First-principles data

| compound | symmetry | case | method | remark | result |
|---|---|---|---|---|---|
| YScO<sub>3</sub> | No. 161 | -1.5% uniaxial strain along [0001] | mBJ | - | orientationally averaged effective hole mass (harmonic average) 2.071 m_0 |
| Al<sub>5</sub>NP<sub>4</sub> | No. 44 | - | PBE+D3 | - | orientationally averaged effective hole mass (harmonic average) 0.427 m_0 |
| Ga4Al2P5As | Cm | +2% biaxial strain in the (001) plane, other dimensions held | r2SCAN meta-GGA | - | orientationally averaged effective hole mass (harmonic average) 0.305 m_0 |
| Y<sub>2</sub>Si<sub>3</sub>O<sub>9</sub> | No. 193 | - | DFT-LDA | doubtful | orientationally averaged effective hole mass (harmonic average) 3.382 m_0 |
| ordered ZnCl<sub>1.5</sub>Br<sub>0.5</sub> | No. 156 | - | GLLB-SC | - | orientationally averaged effective hole mass (harmonic average) 0.863 m_0 |
| ordered Ba<sub>0.5</sub>Sr<sub>0.5</sub>HfO<sub>3</sub> | No. 123 | on the lattice of BaSrTi2O6 | DFT (PBEsol) | doubtful | orientationally averaged effective hole mass (harmonic average) 0.555 m_0 |
| half-Heusler PtTiGe | - | +1.6% biaxial strain in the (001) plane, other dimensions held | DFT (PBE) | - | orientationally averaged effective hole mass (harmonic average) 0.630 m_0; E<sub>strained</sub> − E<sub>unstrained</sub> 9.119 meV atom⁻¹; mean biaxial stress (tension positive) 4.888 GPa |
| ordered Sc<sub>0.5</sub>Ga<sub>0.5</sub>N | No. 156 | +3% biaxial strain in the (11-20) plane | DFT (PBEsol) | doubtful | orientationally averaged effective hole mass (harmonic average) 0.961 m_0 |
| Ba3ZrSn2O9 | P-3m1 | - | DFT (PBE) | doubtful | orientationally averaged effective hole mass (harmonic average) 1.187 m_0 |
| TiGeSi<sub>2</sub>O<sub>8</sub> | No. 156 | - | DFT (PBEsol) | - | orientationally averaged effective hole mass (harmonic average) 1.912 m_0 |
| LiH<sub>2</sub>OCl | No. 63 | +1.5% biaxial strain in the (100) plane | DFT (PBE) | doubtful | orientationally averaged effective hole mass (harmonic average) 1.798 m_0 |
| AlB<sub>7</sub>P<sub>8</sub> | No. 42 | - | rev-vdW-DF2 | doubtful | orientationally averaged effective hole mass (harmonic average) 0.488 m_0 |
| Cu<sub>2</sub>CaO<sub>4</sub> | No. 88 | - | DFT (PBEsol) | doubtful | orientationally averaged effective hole mass (harmonic average) 4.526 m_0 |
| B1 silver chloride | - | +1% biaxial strain in the (001) plane, other dimensions held | DFT (PBEsol) | - | orientationally averaged effective hole mass (harmonic average) 0.614 m_0 |
| CsRbZrCl6 | F-43m | -1.6% uniaxial strain along [110] | DFT (PBE) | doubtful | orientationally averaged effective hole mass (harmonic average) 2.071 m_0 |
| Al<sub>3</sub>P<sub>2</sub>As | No. 156 | on the lattice of Ga3P2As | rSCAN | - | orientationally averaged effective hole mass (harmonic average) 0.331 m_0 |